Computed values

crystal	space group	case	functional	remark	result
monoclinic (P21/c) Hf0.5Zr0.5O2 with Fe on 6.25% of the cation sites and compensating vacancies on 1.56% of the O sites	-	stress-free, one quasi-random Hf15Zr15Fe2O63 cell	r²SCAN+rVV10	-	CN_eff(O) 3.4; average length of bonds to O 2.125 angstrom
reduced-density amorphous InGaZnO₄ (ρ = 4.75 g cm⁻³)	-	hydroxyl's O at an O vacancy holding two H (charge +2)	r²SCAN	such values missed their lab check; a learned potential made the glass; some sites include a lasting rearrangement of the glass	mean magnitude of the ¹⁷O quadrupolar coupling constant C_Q over 8 sites 6.62 MHz; smallest magnitude of C_Q = e²qQ/h for ¹⁷O among 8 sites 3.78 MHz; 8-site maximum of the magnitude of C_Q = eQV_zz/h for O-17 8.11 MHz; site-to-site variation in the absolute ¹⁷O quadrupole coupling constant C_Q (1σ, 8 sites) 1.44 MHz
anatase TiO₂/SnO₂ (100) superlattice	-	alternating 1 and 1 cation planes, zero stress	HSE06 on r²SCAN+rVV10 geometries	not checked against measurements	energy relative to 0.5 anatase TiO2 + 0.5 rutile SnO2 184.2 meV per formula unit
a-InGaZnO (In:Ga:Zn = 1:3:2)	-	Zn atom (bonded to 4 O; 2.69 Å from the defect) at interstitial H (charge +1; as a hydroxyl; nearest metals Ga at 2.5 Å, Zn at 2.6 Å, Zn at 2.6 Å, Zn at 2.7 Å and Zn at 2.7 Å)	LAK on r²SCAN geometries	such values missed their lab check; a learned potential made the glass	C_Q (e²qQ/h) of ⁶⁷Zn -12.5 MHz
aqueous conversion of [Ru(C4H3O6)(H2O)3] (octahedral, doublet, ligand bound by 1 alcohol O and 2 carboxyl O, protonated at alcohol O) to [Ru(C4H4O6)(OH)(H2O)3] (octahedral, doublet, ligand bound by 1 alcohol O and 1 carboxyl O, protonated at alcohol O and carboxyl O)	-	balanced by liquid water; ligand, in any protonation state: L-tartrate	r²SCAN-D4/SMD//B3LYP-D4 with no outer waters	not checked against measurements	ΔG⦵ at 25 °C 23.8 kJ/mol
Li-P co-doped wurtzite GaN with 12.5% Li and 12.5% P on the cation sites	-	zero external stress, random alloy modelled by one Ga₃₆Li₆P₆N₄₈ SQS, no domain walls	LDA	the same calculation in r2SCAN+rVV10 missed its lab check	piezo coefficient d33 2.2 pm/V; piezo coefficient d31 -1.4 pm/V; piezo coefficient d15 -3.3 pm/V; thin-film piezoelectric coefficient d33,f along c, substrate-clamped 1.42 pm/V
GeSi₃	P4̄m2, #115	Tiᵢ center, ordered alloy, chemical potentials referenced to the elemental phases	rev-vdW-DF2 with HSE06 band edges	a lower state may be missing; not checked against measurements	defect formation enthalpy with the Fermi energy at midgap 1.24 eV; favored charge state for the Fermi level at the gap center 1 e
SiCl2 adsorbed on Co/Si-terminated CoSi(100)	-	-	optB88-vdW//rev-vdW-DF2	the same calculation in rev-vdW-DF2 missed its lab check on binding energies	ΔG_ads (harmonic approximation, 200 °C, 10 Pa) -0.97 eV; ΔG_ads (harmonic approximation, 300 °C, 10 Pa) -0.71 eV; ΔG_ads (harmonic approximation, 400 °C, 10 Pa) -0.45 eV
free-standing (001) slab of tetragonal (P42/nmc) HfO₂ with 6 cation layers	-	each surface loses 1 O per 25 Å² cell and gains 2 Cl per O lost, hkl referred to a 3.6 × 3.6 × 5.2 Å cell	LDA on r²SCAN+rVV10 geometries	not checked against measurements	energy of the parent bulk crystal relative to the bulk monoclinic (P21/c) phase 114.6 meV per cation
gas-phase dissociative electron attachment e⁻ + Ta(NtBu)(OH)2 → Ta(NtBu)(OH) + OH⁻	-	-	B2GP-PLYP-D3(BJ)//ωB97X-D3(BJ)	not checked against measurements	thermodynamic energy threshold E_thr at 0 K 3.81 eV
(La_Zr, V_O) defect pair at the 180° domain wall parallel to (100) in the polar orthorhombic Pca2₁ phase of ZrO₂	-	with the tetragonal pattern reversed and the polar layers in register, charge +1, defect at (0, 0, 0) and (0.25, -0.25, -0.25) of the non-polar parent's cell, 3-fold O site, one defect per 51 Å² of wall	r²SCAN on r²SCAN+rVV10 geometries	not checked against measurements; the wall slides freely from some places; the wall is held partway through a step, so it depends on the defects' spacing; uncorrected for its images' field, which can attract the wall	energy of attraction between the defect and the domain wall (negative if they repel) 0.867 eV
NiCl₃(OH)(H₂O)²⁻ ion in water solution	-	distorted trigonal bipyramidal, triplet	ωB97M-V/SMD//B3LYP-D4 with no outer waters	a species may have a lower form	q_IAO(Ni) 1.27 e; mean IAO partial charge on the Cl ligands -0.82 e; net charge on the water ligand from IAO population analysis 0.00 e; IAO partial charge of the OH ligand -0.82 e; max q_IAO(H) 0.405 e; unpaired spin population on the Ni atom 1.75